Formula; Space group; System; Method; Remark; Result
magnesium monoxide; -; As(Mg) defect, charge +3, defect conc. 1E20 cm-3, w/o free-carrier scattering; PBEsol (partly with r²SCAN force constants) + T-matrix and Boltzmann transport; "the same calculation in r2SCAN missed its lab check on dopants that give free carriers; the defect's scattering is probably a little low"; lattice thermal conductivity at 300 K with defect scattering from force-constant changes only 43.0 W/mK
clean TiN(100); -; "reaction tBuCOOH → O2CtBu* + H* (by O-H scission, with the H going to the surface's N; tBuCOOH = pivalic acid), 1.16 nm² slab cell, gas phase at 10 Pa"; transition-state theory on rev-vdW-DF2//r²SCAN+rVV10; "this method missed its lab check on sticking probabilities; no saddle was found; the product can fall back, so it assumes a further step that takes 1 s"; "log10(net TOF / s⁻¹) at 150 °C, without competing reactions 4.4; log10(net TOF / s⁻¹) at 250 °C, without competing reactions 2.0; log10(net TOF / s⁻¹) at 350 °C, without competing reactions -0.5; log10(net TOF / s⁻¹) at 450 °C, without competing reactions -2.3"
SiC (polytype 3C, space group F-43m, dopant Te, C-site dopant occupancy 3.12%, concentration 1.5×10²¹ cm⁻³); -; periodic dopants in charge state q = 0, undoped lattice parameters from r2SCAN, w/o SOC; LAK on r²SCAN geometries; not checked against measurements; "change in energy with doping of the lowest level arising from valence band edge splitting -0.767 eV; weight of the lowest split VBM level in the spectral function 11 %; doping-induced shift of the second-lowest VBM-derived level 0.074 eV; spectral weight of the second-lowest sublevel of the split valence band edge 86 %"
L12 Ir3Sc; -; no grain boundaries, completely diffuse surface scattering, orientation average; r²SCAN + a Boltzmann size-effect model; "not checked against measurements; its bulk resistivity comes from a calculation that missed its lab check"; "295 K resistivity of a square nanowire, 5 nm × 5 nm cross-section 34.5 micro-ohm cm; 295 K resistivity of a square nanowire, 10 nm × 10 nm cross-section 27.7 micro-ohm cm; 295 K resistivity of a square nanowire, 20 nm × 20 nm cross-section 24.4 micro-ohm cm; 295 K resistivity of a square nanowire, 50 nm × 50 nm cross-section 22.5 micro-ohm cm"
zinc monoselenide; -; Li(i) defect; DD-RSH-CAM; -; shortest Li–Se bond length, q = +1 2.43 Å
gaseous BiF2; -; name: bismuth difluoride; ωB97X-D3(BJ); -; "Hirshfeld charge q(Bi) 0.60 e; charge on each fluorine atom by Hirshfeld partitioning -0.30 e; Hirshfeld spin density on Bi 0.90; Hirshfeld ρs per F atom 0.05"
C interstitial near the SiO2/4H-SiC(11-20) interface; -; a-SiO2, distance to interface 1 = 4.7 Å, q = +2: bonds to 2 O + 1 Si, q = -2: bonds to 1 O + 2 Si; TASK; "one site in one model; includes a wider rearrangement of the stack; the defect moves or rebonds away from this site; not converged with the cell's size; the same calculation in HSE06 missed its lab check"; "effective U for charge state +1 -1.44 eV; effective U for charge state 0 2.69 eV"
three-pulse thermal ALD process for NiAl with Ni(CO)4 first, AlI3 second and H2 third on Al- and Ni-co-terminated NiAl(110); -; doses: 10 Pa for 2 s then 100 Pa for 10 s then 100 Pa for 10 s, with 5 s purges; a mean-field microkinetic model on r²SCAN+rVV10//rev-vdW-DF2 (worse than guessing on published processes); "this model missed its lab check; growth from the precursor alone may be false; the model has no sink for the precursor's carbon, so any that stays limits growth; unlimited, CVD-like growth from an endless supply of gas, off the film's composition, with solid C favoured"; "net Al GPC at 100 °C 0.00 atoms/nm²; net Ni GPC at 100 °C 1.5 atoms/nm²; net Al GPC at 200 °C 0.00 atoms/nm²; net Ni GPC at 200 °C 170 atoms/nm²"
Si dangling bond with two N and one O back bonds near the Si(001)/Si4O5N2 interface; -; 1.9 Å into the amorphous Si4O5N2 from interface 1, total charge 0, reaction: Si• + HCl → Si-Cl + H; HISS; "one path at one site in one model; an end point may not be fully relaxed; not checked against measurements"; "energy of the initial state with respect to the neutral dangling bond plus free HCl -0.09 eV; ETS relative to neutral DB + HCl(g) 0.88 eV; formation energy of the final state from the neutral dangling bond and gas-phase HCl 0.16 eV; reaction energy referenced to isolated reactants, with the products fully separated 0.08 eV"
copper; Fm-3m, cubic; [100] compression with full transverse and shear relaxation; DFT-PBEsol; -; "compressive true stress σ_true at 10% compressive strain 3.83 GPa; compressive true stress σ_true at 12% compressive strain 3.39 GPa"
a-InGaZnO4 obtained at a quenching rate of 3 K ps⁻¹; -; "O atom (bonded to 1 In, 2 Ga and 1 Zn; 3.64 Å from the defect) at an O vacancy holding one H (charge +1; as H on metal; the missing O was bonded to 3 In; nearest metals In at 1.9 Å, In at 2.2 Å, In at 2.3 Å, Ga at 2.9 Å and Ga at 3.5 Å)"; DFT (r2SCAN); "not checked against measurements; a learned potential made the glass; without the cell's charged background, about 0.2 eV higher per unit of positive charge; with the core hole its sign may differ"; "initial-state contribution to the O 1s binding energy shift from the average over O atoms in the defect-free film 0.54 eV; initial-state oxygen 1s core-electron binding energy minus that of the same atom without the defect 0.08 eV"
gaseous Al(C5Me5)Me; -; name: methyl(pentamethylcyclopentadienyl)aluminium; binary-encounter-Bethe (BEB) theory on Hartree-Fock orbitals with an ωB97M-V threshold; not checked against measurements; "total electron impact ionisation cross-section at 8 eV 0.953 Å²; total electron impact ionisation cross-section at 10 eV 2.17 Å²; total electron impact ionisation cross-section at 12 eV 3.53 Å²; total electron impact ionisation cross-section at 15 eV 5.95 Å²; total electron impact ionisation cross-section at 20 eV 12.3 Å²; total electron impact ionisation cross-section at 30 eV 21.6 Å²"
4H-carborundum; -; Vac(Si)-N(C) complex, ground-state structure at each charge state q; DFT (r2SCAN); not checked against measurements; "relaxation volume in charge state -2 with the Fermi level at the valence band maximum 0.9 Å3; defect relaxation volume in charge state -2 at EF = E_CBM 0.2 Å3; formation energy shift per percent of tensile biaxial (001) strain, q = -2, at EF = EV 36 meV/%; strain derivative of the defect formation energy for uniaxial stress along [100] (tensile strain positive), charge state -2, EF at the VBM, minimum over defect orientations -17 meV/%; max. dE_f/dε over orientations (uniaxial stress ∥ [100], tensile ε > 0, q = -2, EF = E_VBM) 64 meV/%"
iridium; Fm-3m, cubic; interstitial C paired with Al substituting for Ir, 108-site supercell, pair separation 3.40 Å, 3 common host neighbors, C coordinated by 6 Ir; DFT (r2SCAN); "not checked against measurements; the interaction reaches far, so further shells and periodic images may matter"; binding energy (positive for attraction) 0.172 eV
amorphous In-Ga-Zn oxide (In:Ga:Zn = 1:1:4); -; "In atom (with a share of the trapped electrons; neighbours O at 2.10, 2.33 and 2.34 Å; nearest metal Zn at 3.21 Å; 2.38 Å from the defect) at interstitial H (charge -1; as a hydroxyl; nearest metals In at 2.4 Å, Zn at 2.5 Å, In at 2.6 Å, Zn at 2.6 Å and Ga at 3.5 Å)"; DFT (r2SCAN); "such values missed their lab check, which had only other elements; a learned potential made the glass; it may ionize in a larger cell; metals trap two of the electrons, and in HSE06 such forms are almost never as stable as charge +1"; "¹¹⁵In quadrupole coupling C_Q (eQV_zz/h) -303 MHz; η (EFG) 0.65"
uncovered (0001) face of ruthenium; -; band of the symmetric C-H stretch of CH3 bonded to Si (one mode per cell) at the reacting site before the step Cl* + SiMe3* → SiMe3Cl (earlier: SiMe3Cl dissociates at its bond to Cl), 1.0 nm² per periodic cell; DFT-PBEsol; such values missed their lab check in r2SCAN+rVV10; harmonic frequency 2934 cm^-1